crystal, symmetry, functional, remark, heat of formation [eV per atom]
Sr₂PN, "Cm, monoclinic", DFT-PBEsol, -, -0.65
ZrSSe, C2/m, DFT (LDA), doubtful: it includes the strain energy of another functional's geometry, -1.48